{"compound": "MnPtFe4", "space_group": "Cmmm, no. 65", "method": "PBEsol", "formation energy per atom [eV atom⁻¹]": 0.02}
{"compound": "U2Nb", "space_group": "P6/mmm, no. 191", "method": "r2SCAN", "formation energy per atom [eV atom⁻¹]": 0.01}
{"compound": "TiCo6Ge6", "space_group": "P6/mmm, no. 191", "method": "r2SCAN", "formation energy per atom [eV atom⁻¹]": -0.16}
{"compound": "Ni4Sn", "space_group": "R-3m", "method": "PBEsol", "formation energy per atom [eV atom⁻¹]": 0.35}